Calculations on NaCaSiO3(OH) in P21 with r2SCAN yield an RMS atomic displacement (O, a axis, 298 K) of 0.101 Å, an rms displacement u_rms of O along [010] at T = 298 K of 0.094 Å and an rms thermal displacement of O atoms parallel to c at 298 K of 0.101 Å.